Pd2InF7 (space group C2/c) | DFT (r2SCAN) | total magnetic moment per atom: 0.0 Bohr magnetons per atom